Simulation summary

amorphous InGaZnO4 with 6.9 OH per nm², band of the Ga-O stretch of OH bonded to Ga and In (2 modes per cell) at the reacting site after the step O-GaMe2* + H2O → O-GaMe(OH)* + CH4 (earlier: GaMe3 binds at O-H and loses Me as CH4), 1.2 nm² cell by rev-vdW-DF2 (remark: not checked against measurements; one small patch, and a learned potential made the glass; the product may have lower forms) => infrared intensity (per cell, field normal to the surface) 63 km/mol
restructured fluorinated hexagonal La₂O₃(0001) bearing F, with 3.3 HF nm⁻² adsorbed, 1.20 nm² surface cell by r2SCAN+rVV10 (remark: a rebuilt layer, which a real surface needn't reach) => highest occupied level of the slab's upper half (relative to vacuum) -5.94 eV, lowest unoccupied level of the slab's upper half (relative to vacuum) -0.95 eV
amorphous In-Zn oxide (In:Zn = 1:5), O atom (bonded to 1 In and 3 Zn; 3.43 Å from the defect) at interstitial H (charge +1; as a hydroxyl; nearest metals Zn at 2.3 Å, Zn at 2.4 Å, Zn at 2.8 Å, Zn at 2.8 Å and Zn at 2.8 Å) by HSE06 on r2SCAN geometries (remark: such values missed their lab check; a learned potential made the glass; the sign means little, as η is near 1) => quadrupole coupling C_Q of ¹⁷O -2.51 MHz
gaseous HfHF3, name: trifluorohydridohafnium by binary-encounter-Bethe (BEB) theory on G0W0 levels//ωB97X-D3(BJ) (remark: not checked against measurements) => total electron-impact ionization cross section at 12 eV 0.00428 Å², total electron-impact ionization cross section at 15 eV 0.342 Å², total electron-impact ionization cross section at 20 eV 1.72 Å², total electron-impact ionization cross section at 30 eV 4.07 Å², total electron-impact ionization cross section at 50 eV 6.35 Å², total electron-impact ionization cross section at 70 eV 7.29 Å²
Al₃Cu₂ (P3̄m1), O interstitial defect, with one Cu atom displaced off-site by DFT-PBEsol (remark: not checked against measurements; a lower pair with a displaced host atom isn't counted) => formation energy relative to that of O's most stable site (extreme Cu-rich limit, where a native defect costs no energy) 0.00 eV, formation energy relative to that of O's most stable site (extreme Al-rich limit, where a native defect costs no energy) 0.20 eV, formation energy relative to that of O's most stable site (chemical potentials midway between their two extremes) 0.00 eV
bare Ta(110), B atom (in BH2; bonded to 2 H, and to 4 Ta of the surface) of the adsorbed product of the step BH3 → BH2* + H*, coverage 0.81 per nm² by PBEsol ΔSCF on r2SCAN+rVV10 geometries (remark: its lab check passed, but had no case like this; the product may have lower forms) => core-level B 1s binding energy (from the Fermi level, calibrated to one measured line) 188.04 eV
aqueous oxidation of the Si-Sb bond of SiH2(OH)-SbH2 (a cluster model of antimony-doped silicon) by H2O2 with HF, 3 further explicit waters, etchant at 1 mol/L, its parts already together, a second alternative to the lowest path found, multistep oxidation by r2SCAN-D4/SMD//B3LYP-D4 (remark: this method missed its lab check) => Gibbs energy barrier at 25 °C (largest rise from the reactants or any minimum reached first) 60.5 kJ/mol
wurtzite AlN (P63mc), interstitial As, neutral, 1 unpaired electron, averaged over directions by PBEsol (partly with r2SCAN force constants) + T-matrix and Boltzmann transport (remark: the same calculation in r2SCAN missed its lab check; leaves out scattering by the defect's spin or reorientation) => lattice thermal conductivity at 300 K (1e17 defects/cm³) 310 W/(m K), lattice thermal conductivity at 300 K (1e18 defects/cm³) 291 W/(m K), lattice thermal conductivity at 300 K (1e19 defects/cm³) 214 W/(m K), lattice thermal conductivity at 300 K (1e20 defects/cm³) 88.5 W/(m K)
the reaction Ru(CH2CHCHCH2)(PhEt)* → Ru(CH2CHCCH2)(PhEt)* + H* on Ru(10-15) precovered with 5.9 O per nm², 1.69 nm² cell, PhEt: ethylbenzene by RPBE//rev-vdW-DF2 (remark: the layer rearranges into a higher form than its reference, and a lower one may exist; the search may have missed a lower arrangement of the layer) => activation barrier from the adsorbed reactant 1.15 eV, energy of the transition state relative to the gas-phase reactant 1.11 eV
rhodium aluminide (Pm3̄m), one He atom captured by the Rh monovacancy, He with 8 Al and 6 Rh neighbors by DFT-r2SCAN => Bader charge of He -0.14 e, Bader volume of He 5.3 Å³
Ge dangling bond with three Ge back-bonds in the near-interface region of Ge(110) covered by GeO₂, 0.8 Å into the Ge from interface 2, total charge 0, reaction: Ge• + H2 → Ge-H + H by HSE06 + transition-state theory with a kT/h prefactor (remark: one path at one site in one model; the released atom ends up bonded, not free; not checked against measurements) => log10 of the zero-point-corrected forward rate per second (at 125 °C) -1.5, log10 of the zero-point-corrected forward rate per second (at 400 °C) 4.6, log10 of the zero-point-corrected reverse rate per second (at 125 °C) 4.1, log10 of the zero-point-corrected reverse rate per second (at 400 °C) 7.9
nitrided SiO₂ layer on the basal faces of 4H-SiC, Si atom (bonded to 2 N at 1.78 to 1.82 Å and 2 C at 1.92 to 1.95 Å; 2.5 Å from the defect's centre; 1.3 Å into the 4H-SiC from the interface at the C face (000-1) of 4H-SiC) at an O vacancy (charge 0; 0.6 Å into the amorphous SiO2 from the interface at the C face (000-1) of 4H-SiC) in a stack by PBEsol ΔSCF on HSE06 geometries (remark: atoms' shifts narrowly missed their lab check; one small model of the interface; a lower structure may be missing; the frozen core made Si's shifts 12% too large in test molecules) => core-level Si 2p binding-energy shift (relative to the mean line inside the 4H-SiC without the defect) 1.22 eV, initial-state part of the Si 2p shift (relative to the mean line inside the 4H-SiC without the defect) 1.02 eV, final-state (screening) part of the Si 2p shift (relative to the mean line inside the 4H-SiC without the defect) 0.20 eV
bare Pd(111) surface, ordered monolayer of the thiol C4H10S (R-SH → RS* + ½ H2, R = butyl), 5.09 × 10¹⁴ molecules/cm², 1 per cell by rev-vdW-DF2 (remark: this kind of calculation missed its lab check; r2SCAN+rVV10's magnetism here may be an artefact; such changes were mostly too negative) => change in work function on coating -1.77 eV
gas-phase protolysis TaH2Cp2F + HF → TaHCp2F2 + H2 by ωB97X-D3(BJ) => Ta-H distance (reacting bond in the first reactant) 1.74 Å, Ta-H Mayer bond order (reacting bond in the first reactant) 0.84, Hirshfeld charge on the Ta in the first reactant 0.40 e, H-F distance (reacting bond in the second reactant) 0.93 Å, H-F Mayer bond order (reacting bond in the second reactant) 0.97
beta-silicon carbide, Rh substitutional on Si, overall spin moment 1 μB when the defect charge is 0, 2 μB when it is -1 by DFT-r2SCAN (remark: one charge would lose its carrier to a band; such values missed their lab check) => relaxation energy (charge 0, from the geometry of charge -1) 0.24 eV, Huang Rhys factor (charge 0, from the geometry of charge -1) 3.4, effective phonon energy (charge 0, along the 0/-1 configuration coordinate) 57 meV, relaxation energy (charge -1, from the geometry of charge 0) 0.23 eV, Huang Rhys factor (charge -1, from the geometry of charge 0) 3.3, effective phonon energy (charge -1, along the 0/-1 configuration coordinate) 57 meV
the gas-phase dissociative electron attachment e⁻ + Sb(tBu)Cl2 → Sb(tBu)Cl + Cl⁻ by CCSD(T)//ωB97X-D3(BJ) (remark: not checked against measurements) => thermochemical threshold energy at 0 K -0.04 eV
CH₃CHCHC* → CH₂CHCHC* + H* step on a θ-CuAl₂(101) slab with mixed Al/Cu termination by r2SCAN+rVV10//rev-vdW-DF2 (remark: the same calculation in rev-vdW-DF2 missed its lab check) => activation barrier from the adsorbed reactant 1.25 eV
zirconium (P6₃/mmc), vanadium at a substitutional site by optB86b-vdW on r2SCAN geometries (remark: not checked against measurements) => solution energy (against bulk V) 1.04 eV
tantalum nitride (P6̄m2), one Br atom captured by the N monovacancy by RPBE on rescaled r2SCAN geometries (remark: not checked against measurements; the small cell strains the interstitial, raising its energy) => log10 of the vacancies per host atom needed to trap half of the Br (100 °C) -105.0, log10 of the vacancies per host atom needed to trap half of the Br (400 °C) -58.0, log10 of the vacancies per host atom needed to trap half of the Br (800 °C) -36.2
m-hafnium oxide, Rh interstitial defect, lowest-energy configuration for each charge state by DD-r2SCAN (remark: not checked against measurements) => relaxation volume (charge -1, Fermi level at the valence band top) 9.9 Å³, relaxation volume (charge -1, Fermi level at the conduction band bottom) 8.7 Å³, slope of the formation energy with tensile biaxial strain in the (001) plane (charge -1, Fermi level at the valence band top) -219 meV/%, slope of the formation energy with tensile strain under uniaxial stress along [100] (charge -1, Fermi level at the valence band top) -84 meV/%
diniobium nitride (P3̄1m), vacancy-mediated Pt diffusion, Nb-site species + V_Nb pair, chemical-potential range cut off by elemental precipitation or spontaneous vacancies, stability against other compounds not imposed by RPBE on r2SCAN geometries (remark: the same calculation in r2SCAN missed its lab check; diffusion in real samples may be far faster) => activation energy of diffusion with equilibrium vacancies (Nb-rich) 5.34 eV, activation energy of diffusion with equilibrium vacancies (N-rich) 4.12 eV
V_O in amorphous In-Sn-Zn-O (In:Sn:Zn = 4:1:1 at. ratio), mean value over the sites by DD-PBE0 (remark: a learned potential made the glass; leaves out levels buried in the valence band, so may be too shallow; some of its traps are shallow in r2SCAN, and may ionise in a larger cell) => filled Kohn-Sham defect level relative to the conduction band minimum (charge 0) -1.38 eV
monoclinic gallium oxide, Li substitutional on Ga, charge +1, spin 3/2, on the Ga site with 4 O at a mean 1.84 Å, about Cs symmetry, nucleus: Ga with 4 O at 1.82 to 1.89 Å, 3.54 Å from the atom with the most spin, mean of 2 alike by DD-PBE0 on HSE06 geometries (remark: the ground state is unsure; the sign means little, as η is near 1) => quadrupole coupling eQVzz/h of ⁶⁹Ga -24.0 MHz
aqueous oxidation of the Si-Si bond of SiH2(NH2)-SiH3 (a cluster model of silicon-rich nitride) by HO2⁻, 3 addl. explicit H2O, 1 M etchant, alt. path (not lowest found), stepwise oxidation by PBE0-D3(BJ)/SMD//B3LYP-D4 (remark: this method missed its lab check) => Gibbs energy barrier at 25 °C (largest rise from the reactants or any minimum reached first) 43.6 kJ/mol